Computed values

* Hf₅C₂ in P6₃/mmc, #194: r²SCAN density ρ 12.63 g cm⁻³, ΔE vs. competing phases 48 meV/atom, crystal binding energy relative to isolated atoms 7.34 eV/atom, DOS at E_F 0.56 per eV per atom
* Cu3PdO4 in Cmmm: r2SCAN+U+rVV10 (remark: the magnetic order is undecided) net magnetization 0.00 μB per atom
* Mn₄CuGa in P4/mmm, #123: r²SCAN atomic volume 13.9 Å³/atom
* Mg5CBi2 in P4/mmm: r2SCAN+rVV10 ΔH_f -0.05 eV/atom
* (110)-oriented Pd₃TiS₄ surface in Pm3̄n, #223: PBEsol (remark: perhaps lowered by a distortion) γ_surf 0.20 J/m^2
* NiPd₆Hg₅ in P4/mmm, #123: r²SCAN atomic volume 16.7 Å³/atom
* Mg₂PN₃ in Cmc2₁, #36: HSE06 calculated direct band gap 5.78 eV
* Fe₆WO₁₂ in R3̄, #148: r²SCAN largest site-resolved magnetic moment 3.63 μB, magnetisation μ_0M 0.00 T, FM stabilisation energy against the most favourable competing order -280 meV per magnetic atom
* MgTe in R-3m: an optimally tuned hybrid with spin-orbit coupling calculated band gap 3.24 eV; vs measured: MgTe (phase not stated): band gap 3.5 eV (approximate value)
* CuMgFeO₃ in C2/m, #12: r2SCAN+U calculated direct band gap 1.15 eV
* Zn₃WO₅ in P3, #143: r²SCAN atomic volume 12.0 Å³/atom
* Li₁₆CuTi₅Nb₂Si₈O₃₉(O₂) in P1, #1: r²SCAN atomic volume 10.3 Å³/atom
* Sr₂CoO₃Br in P2₁/m, #11: r2SCAN+U+rVV10 calculated band gap 1.50 eV
* CaFeAl2 in Cmcm: r²SCAN net magnetization 0.53 μB per atom
* GaNbO₃ in P2₁, #4, NSP calculation: r²SCAN density ρ 5.37 g cm⁻³, crystal binding energy relative to isolated atoms 5.92 eV/atom
* AlV₂O₄ in I4₁md, #109: r2SCANh calculated direct band gap 1.34 eV, density ρ 4.59 g cm⁻³, ΔE vs. competing phases -49 meV/atom
* Ruddlesden–Popper Sr₃Fe₂O₅F₂: HSE06 largest site-resolved magnetic moment 3.82 μB, magnetisation μ_0M 0.00 T, FM stabilisation energy against the most favourable competing order -290 meV per magnetic atom
* SrSn₂Sb₂As₄ in P3̄m1, #164: r²SCAN density ρ 5.91 g cm⁻³, crystal binding energy relative to isolated atoms 3.11 eV/atom, DOS at E_F 0.039 per eV per atom
* Y₂Cu₅Bi in Pmm2, #25, NSP calculation: r²SCAN atomic volume 18.7 Å³/atom
* AuGeNbO₅ in P2₁, #4: r²SCAN atomic volume 11.9 Å³/atom
* YFeC in P4₂/mmc, #131: PBEsol B_0 141 GPa
* Ti₂Co₂NiCuIn₂ in P4̄m2, #115: PBEsol density ρ 8.50 g cm⁻³, ΔE vs. competing phases 40 meV/atom, DOS at E_F 0.68 per eV per atom
* Ga₂HfTaN₅ in Pc, #7: r²SCAN density ρ 9.11 g cm⁻³, ΔE vs. competing phases 71 meV/atom, crystal binding energy relative to isolated atoms 5.96 eV/atom
* Mo₄TcO₁₄ in R3̄m, #166: r2SCAN+U, by a search for non-collinear orders total magnetic moment allowing for noncollinear order 0.00 μB per formula unit
* FeInHf2O6 in P21/c: r2SCAN+U density ρ 8.00 g cm⁻³, ΔE vs. competing phases 124 meV/atom
* (110)-oriented MoMn surface in Fd3̄m, #227: PBEsol E_vac − E_F 4.72 eV
* Au₂GaSi₂ in C2/m, #12: r²SCAN net magnetization 0.00 μB per atom
* Mn₄C in Pm3̄m, #221: r2SCAN, by a search for non-collinear orders total magnetic moment allowing for noncollinear order 3.06 μB per formula unit
* (0001)-oriented W₂Be₂C₃ surface in R3̄m, #166: r²SCAN γ_surf 1.45 J/m^2
* NiCoMnMo₄B₇N₇Se₂S₆Cl₆ in P3, #143: HSE06 calculated band gap 1.69 eV
* tetragonal tungsten bronze Sr₃Nb₅O₁₅: r²SCAN net magnetization 0.00 μB per atom
* VRu₃Si₂ in Cmcm, #63: r²SCAN (remark: the magnetic order is undecided) largest site-resolved magnetic moment 0.98 μB, magnetisation μ_0M 0.00 T, unsigned degree of spin polarisation at E_F 0.00 %, FM stabilisation energy against the most favourable competing order 0.0 meV per magnetic atom